Computed values

| Compound | Symmetry | Case | Functional | Remark | Result |
|---|---|---|---|---|---|
| aqueous oxidation of the Si-C bond of Si(OH)3-CH3 (a cluster model of a low-k organosilicate) by HO2⁻ | - | 1 M etchant, +3 explicit H2O, multi-step oxidation | r2SCAN-D4/SMD//B3LYP-D4 | this method missed its lab check | Gibbs energy of the reactant complex relative to the separated reactants (25 °C) -14.4 kJ/mol; Gibbs energy of the first transition state relative to the separated reactants (Si-O forms, 25 °C) 30.2 kJ/mol; Gibbs energy of the intermediate relative to the separated reactants (adduct, 25 °C) 25.7 kJ/mol; Gibbs energy of the second transition state relative to the separated reactants (C-O forms, Si-C breaks, O-O breaks and H transfer, 25 °C) 60.5 kJ/mol; Gibbs energy of the product complex relative to the separated reactants (25 °C) -333.3 kJ/mol |
| the gas-phase reaction VCp2 → VCp + Cp | - | - | ωB97M-V//PBE0-D3(BJ) | not checked against measurements | bond dissociation enthalpy at 298 K 503.1 kJ/mol; Gibbs energy of reaction at 298 K and 1 bar 442 kJ/mol; Gibbs energy of reaction at 500 K and 1 bar 399 kJ/mol; Gibbs energy of reaction at 700 K and 1 bar 357 kJ/mol |
| adlayer of WCp on Si-terminated tetragonal WSi2(112) | - | supercell area of 1.66 nm² | RPBE//rev-vdW-DF2 | not checked against measurements; a forced packing, past saturation | mean formation energy per adsorbate (4.8 per nm², against W(s), CH4(g) and H2(g)) 6.83 eV |
| amorphous In-Ga-Zn oxide (In:Ga:Zn = 2:1:3) | - | In atom (neighbours O at 2.10, 2.12, 2.17, 2.23, 2.26 and 2.35 Å; nearest metal In at 3.21 Å; 3.12 Å from the defect) at interstitial H (charge 0; as H on metal; nearest metals Zn at 1.8 Å, Zn at 1.9 Å, Zn at 2.6 Å, Ga at 2.6 Å and Zn at 3.0 Å) | LAK on r2SCAN geometries | a learned potential made the glass; the structure isn't a minimum in HSE06; the isotropic part lacks core polarization; this form is never the stable one in HSE06 | isotropic ¹¹⁵In hyperfine coupling -29.9 MHz; principal ¹¹⁵In hyperfine value (smallest in size) -28.7 MHz; principal ¹¹⁵In hyperfine value (middle in size) -29.8 MHz; principal ¹¹⁵In hyperfine value (largest in size) -31.2 MHz |
| surface reaction Co(cyclo[C(CHCH3)CHCHCHCH])_ads → Co_ads + cyclo[C(CHCH3)CHCHCHCH]_ads on Co(0001) | - | - | harmonic transition-state theory on RPBE//rev-vdW-DF2 | - | log10 of the forward rate constant in s⁻¹ (200 °C) 8.7; log10 of the forward rate constant in s⁻¹ (300 °C) 9.3; log10 of the forward rate constant in s⁻¹ (400 °C) 9.8; log10 of the backward rate constant in s⁻¹ (300 °C, per site at unit coverages) 9.2 |
| monoclinic ZrO2 | P21/c | Cr on Zr's site, net spin 2 μB at charge 0 and 3 μB at charge -1 | HSE06 + one-dimensional multiphonon theory | such values missed their lab check badly, and real capture can be far faster | direct multiphonon capture cross-section at 300 K (electron capture at charge 0) 4e-24 cm²; direct multiphonon capture cross-section at 450 K (electron capture at charge 0) 6.4e-23 cm²; direct multiphonon capture coefficient at 300 K (electron capture at charge 0) 2.7e-17 cm³/s; activation energy of the capture cross-section near 300 K (electron capture at charge 0) 0.15 eV |
| Cu1 Sn1 Zr1 | #62 | r2SCAN-optimized geometry with lattice parameters b < a < c | LAK | - | product ρλ of resistivity and mean free path (constant mean free path, along a) 14.6 ×10⁻¹⁶ Ω m²; product ρλ of resistivity and mean free path (constant mean free path, along b) 27.6 ×10⁻¹⁶ Ω m²; product ρλ of resistivity and mean free path (constant mean free path, along c) 29.6 ×10⁻¹⁶ Ω m²; product ρλ of resistivity and mean free path (constant mean free path, from the conductivity's mean over directions) 21.6 ×10⁻¹⁶ Ω m² |
| gas-phase dissociative ionization e⁻ + GaMe3(CO) → GaMe3⁺ + CO + 2 e⁻ | - | - | PBE0-D3(BJ)//ωB97X-D3(BJ) | not checked against measurements | thermochemical threshold energy at 0 K 8.63 eV |
| a-C:H with 36 at.% H (modeled as C96H54) | - | one CH4 molecule, at one cell's bottleneck, in a ring of 17 C atoms, centred 1.57 Å from the nearest atom of the undisturbed glass, closest contact H to H 1.51 Å, at the transition state | r2SCAN+rVV10 | the glass is a bond-switching model; a lower path may be missing | Bader charge of the molecule -0.02 e; longest bond length in the molecule 1.091 Å; largest displacement of an atom of the glass 0.87 Å; strain energy of the glass 1.25 eV |
| amorphous indium gallium zinc oxide with an atomic ratio of In:Ga:Zn = 1:3:2 | - | O atom (neighbours Ga at 1.82 Å (which has 4 O), Ga at 1.83 Å (4 O), Zn at 2.06 Å (4 O); 3.9 Å from the defect) at an O vacancy (charge 0; the missing O was bonded to 1 In, 1 Ga and 1 Zn; nearest metals Zn at 1.7 Å, In at 2.0 Å, Ga at 2.6 Å, Zn at 3.2 Å and Ga at 3.6 Å) | LAK on r2SCAN geometries | such values missed their lab check; a learned potential made the glass | quadrupole coupling C_Q of ¹⁷O 4.13 MHz; field-gradient asymmetry η 0.71 |
| the reaction 49/6 NiAl(s) + Ni(tmeda)Cl2(g) → 11/6 Ni5Al3(s) + 2/3 AlCl3(s) + 2 AlN(s) + 2 C(s) + 4 CH4(g) | - | tmeda: tetramethylethylenediamine | r2SCAN+rVV10//rev-vdW-DF2 | this method missed its lab check, putting depositions too far uphill | electronic reaction energy -7.66 eV; reaction free energy with each gas at 1 bar (200 °C) -9.73 eV; reaction free energy with each gas at 1 bar (300 °C) -10.08 eV; reaction free energy with each gas at 1 bar (400 °C) -10.42 eV |
| gaseous Fe(NO) | - | name: nitrosyliron | B2GP-PLYP-D3(BJ)//ωB97X-D3(BJ) | not checked against measurements | anion vertical detachment energy 1.30 eV |